Simulation summary

When a Fe-for-Ga substitution complexed with a Ca-for-Ga substitution in wurtzite GaN (charge +1, spin 5/2, about Cs symmetry, nucleus: Ga with 4 N at 1.93 to 1.96 Å, 3.21 Å from the atom with the most spin, mean of 2 alike) is calculated with DD-PBE0 on HSE06 geometries (remark: the ground state is unsure; the isotropic part lacks core polarization), the ⁶⁹Ga isotropic hyperfine coupling is 8.28 MHz and the ⁶⁹Ga anisotropic hyperfine parameter b (A∥ = a + 2b) is 1.24 MHz.

We ran DD-PBE0 on HSE06 geometries on a Li-for-Ga substitution complexed with an In-for-Ga substitution in β-Ga2O3 (charge -1, spin 1/2, on the Ga site with 4 O at a mean 1.84 Å and the Ga site with 6 O at a mean 2.00 Å, about C1 symmetry, nucleus: Ga with 4 O at 1.78 to 1.88 Å, 3.23 Å from the atom with the most spin) (remark: the isotropic part lacks core polarization) and found that its ⁶⁹Ga isotropic hyperfine coupling is -7.05 MHz and its ⁶⁹Ga anisotropic hyperfine parameter b (A∥ = a + 2b) is 0.46 MHz.